First-principles data

Compound	Space group	System	Method	Remark	Result	experiment
ordered Bi2Si0.5Ge0.5O5	Cm	-	r²SCAN	-	mean separation ⟨d⟩ between silicon and its 4 closest neighbors 1.639 Å; mean separation ⟨d⟩ between germanium and its 4 closest neighbors 1.758 Å	-
(001)-oriented V4SbSe8 surface	F-43m	5.1 Å thick film	r²SCAN	-	surface energy γ 0.2 J/m^2	-
CdZn3Te4	Cm	(010) surface, 10.9 Å film	r²SCAN	-	E_vac − E_CBM 3.4 eV	-
β-Nb2C	-	-	GGA-PBEsol	-	formation enthalpy -0.6 eV/atom	Nb2C (Co2N type): formation enthalpy -44.5 kcal/mol (298 K)
Cu6InSi	Pmm2	neutral In vacancy, 32-atom cell	LDA	-	D(E) averaged from about 0.4 eV below to about 0.4 eV above E_F 0.307 states/eV per atom	-
In3Ga3As4Sb2	Pmm2	neutral antimony antisite on the gallium site (site 1 of 3), 24-atom cell, μ_i = μ_i(pure element)	HSE	doubtful: it includes the strain energy of another functional's geometry	energy of formation 2.2 eV	-
chalcopyrite CuBSe2	-	aluminum substituting for copper, site fraction 1/10	rMS-RPBEl	-	total magnetic moment per cell 1.926 Bohr magnetons; highest spin moment of any atom 0.198 Bohr magnetons	-
gold indium antimonide Au6In3Sb2	P21/c	-	r²SCAN	-	shortest interatomic distance d_min 2.725 Å	-
ScGeTe4	Cmc21	sheet, 2 layers	rev-vdW-DF2	-	D(E) averaged from about 0.2 eV below to about 0.2 eV above E_F 0.418 states/eV per atom	-
ReAgF6	R-3	neutral F vacancy, 32-atom cell, from the pure elements	GGA-PBEsol	-	energy of formation 4.2 eV	-
NbTi2SnS8	C2	sheet, 3 layers	r²SCAN	-	E_vac − E_F 5.8 eV	-
Ti2TaFe	P4/mmm	(110) surface, 12.6 Å film	HSE	doubtful: it includes the strain energy of another functional's geometry	surface energy γ 2.5 J/m^2	-
Li-Sr-Bi compound Li4SrBi2	R-3m	(10-10) face, 6.9 Å thick film	LDA	-	valence band maximum below the vacuum level 3.3 eV	-
tantalum vanadium molybdenum carbide TaVMoC2	R3m	-	N12	-	D(E) averaged from about 0.2 eV below to about 0.2 eV above E_F 0.672 states/eV per atom	-
Mg2SiO4	P-3m1	tin substituting for silicon, 25% Sn-doped	GGA-PBEsol	-	calculated largest spacing between adjacent energy levels near the Fermi level 3.253 eV; calculated gap between the highest occupied and lowest unoccupied levels 3.253 eV	undoped Mg2SiO4 (forsterite, olivine, Pnma): band gap 8.8 eV (approximate)
SrRhZn	Pnma	(010) surface, 9.0 Å film	r²SCAN	-	E_vac − E_F 3.0 eV	-